| compound | symmetry | method | remark | formation energy referenced to the P4/mmm phases of La$_2$CoPdC and La$_2$CoAuC [meV per atom] |
|---|---|---|---|---|
| La$_4$Co$_2$PdAuC$_2$ | I4/mmm | TPSS | doubtful: it includes the strain energy of another functional's geometry | -0.574 |